Calculated properties

compound	space group	case	functional	remark	highest optical phonon frequency at Γ [1/cm]
Sn3Ti3CoSeS	P-6	-	MACE-MPA-0 (machine-learned potential)	without LO-TO splitting	256
AuCu3-type uranium trialuminide	-	+2.25% uniaxial strain parallel to [001]	DFT (LDA)	not the ground state; without LO-TO splitting	291
C8H6Se2	P21/c	under 6 GPa	HSE06+D3(BJ)	without LO-TO splitting	3308
Cs2CrOBr5	I4mm	-	CHGNet 0.3.0 (machine-learned potential)	without LO-TO splitting	1197
Co2TiSi2	I4/mmm	-	DFT-PBEsol	without LO-TO splitting	563
C4H15B11Br6Sn	P-1	-	rVV10	without LO-TO splitting	3109
ScSb	P4/mmm	-	DFT-r2SCAN	without LO-TO splitting	149
chromium boride Cr3B2	P4/mbm	-	MACE-MPA-0 (machine-learned potential)	without LO-TO splitting	731
PbLiSeF	P4/nmm	-	DFT (LDA)	without LO-TO splitting	424
copper zinc telluride Cu3ZnTe4	P-43m	-	SevenNet-l3i5 (machine-learned potential)	without LO-TO splitting	165
InB6As7	R3	-	PET-OMat-S (machine-learned potential)	without LO-TO splitting	638
Ta-Cr-Ir compound TaCrIr6	P4/mmm	-	MACE-MPA-0 (machine-learned potential)	without LO-TO splitting	216
TlAgCdS2	P2/c	-	PET-OMAD-S (machine-learned potential)	without LO-TO splitting	334
copper magnesium aluminum selenide CuMgAlSe3	Cm	-	SevenNet-l3i5 (machine-learned potential)	without LO-TO splitting	358
Sc4Ir3Pd	Cmmm	-	PET-OMat-S (machine-learned potential)	without LO-TO splitting	321
zinc iron sulfide Zn3FeS4	I-42m	-	DFT-PBEsol	without LO-TO splitting	340